formula  space group  system  method  remark  isotropic ²⁷Al HFCC [MHz]  b(²⁷Al) = (A∥ − A_iso)/2 [MHz]
α-Al2O3  -  germanium–zirconium complex (Ge_Al–Zr_Al), charge +1, spin 1/2, about C3 symmetry, nucleus: Al with 6 O at 1.82 to 2.06 Å, 2.92 Å from the atom with the most spin, mean of 3 alike  DD-PBE0 on HSE06 geometries  this charge is never the stable one; the isotropic part lacks core polarization  -4.29  0.49
wurtzite AlN  P63mc  Ge on Al's site next to Hf on Al's site, charge +1, spin 1/2, about C1 symmetry, nucleus: Al with 4 N at 1.88 to 1.89 Å, 3.16 Å from the atom with the most spin  r2SCAN on HSE06 geometries  this charge is never the stable one; the isotropic part lacks core polarization  29.6  2.02